Ti3TaC2 (space group No. 166); GGA-PBEsol; ρ(300 K): 33 μΩ-cm